DFT results

At the rVV10 level, Zr4STe7 (P3m1, #156) shows a G_Hill of 13.69 GPa, an aggregate Young's modulus Y (VRH) of 36.17 GPa, a single-crystal elastic constant C11 of 81.60 GPa, a single-crystal elastic constant C12 of 31.13 GPa, a single-crystal elastic constant C13 of 15.67 GPa and a single-crystal elastic constant C33 of 40.47 GPa. According to HSE, Zr3VIn2C2 (P3m1, #156) has a cell volume per atom of 16.9 Å³/atom. According to HSE12s, SrAg2Se2 (I4/mmm) has a calculated VBM–CBM gap of 1.30 eV. According to PBE0, ScAlN2 (R3m, #160) (at p = 3 GPa) has a calculated lowest direct bandgap of 5.115 eV. According to r²SCAN, K2PBr5 (I4mm, #107) (with the lattice vectors of K2PCl5) has an average high-frequency dielectric constant of 4.058, a directionally averaged long-wavelength refractive index of 2.014 and an optical birefringence (extraordinary minus ordinary) of -0.289. According to HSE, InAl4AsSb4 (R3m, #160) has a calculated lowest direct bandgap of 1.118 eV and a m_h* (harmonic average over directions) of 0.184 m₀. According to r²SCAN, Cu2ZrTe3 (C2/m, #12) (at p = 4 GPa) has a unit-cell edge length a of 19.99 Å, a unit-cell edge length b of 3.999 Å, a unit-cell edge length c of 7.147 Å, a density ρ of 7.056 g/cm³, a ⟨d_NN⟩ of 2.599 Å and a minimum first-shell distance around Zr of 2.755 Å. At the HISS level, Nb2GaC (R3m) shows a calculated VBM–CBM gap of 0.00 eV. According to GGA-PBEsol, SrPbCl4 (R-3m, #166) (1:1 superlattice) has a m_h* (harmonic average over directions) of 1.031 m₀, a G_Hill of 13.81 GPa, an aggregate Young's modulus Y (VRH) of 37.23 GPa, a ν_H of 0.348, a longitudinal wave velocity of the polycrystalline aggregate of 3.673 km/s and a transverse sound velocity v_t of the polycrystalline aggregate of 1.775 km/s. At the rVV10 level, WOBr2I2 (C2/m) shows a lowest Γ-point phonon frequency excluding acoustic modes (imaginary reported as negative) of 29.72 cm^-1. At the r2SCAN+D4 level, Ag2AlGaS3Te (P1, #1) (remark: doubtful: it includes the strain energy of another functional's geometry) shows an E_form of -0.69 eV/atom. According to SevenNet-0 (machine-learned potential), Ba2HgTe2F2 (P-4m2) has a single-crystal elastic constant C44 of 13.79 GPa, a ν_H of 0.335, a longitudinal wave velocity of the polycrystalline aggregate of 2.792 km/s, a transverse sound velocity v_t of the polycrystalline aggregate of 1.391 km/s and a Θ_D (elastic) of 150.4 K.